{"compound": "amorphous SiO2 surface with 4.1 OH groups per nm²", "system": "band of the bend of CH bonded to two C (mixed with the C-C stretch of CH bonded to two C; the highest in wavenumber of 6 such; one mode per cell) at the reacting site after the step O-H* + SiPh(OMe)3 → O-SiPh(OMe)2* + MeOH, 1.5 nm² cell", "method": "DFT (PBEsol)", "remark": "not checked against measurements; one small patch, and a learned potential made the glass; the product may have lower forms", "infrared intensity (per cell, field normal to the surface) [km/mol]": 0.2}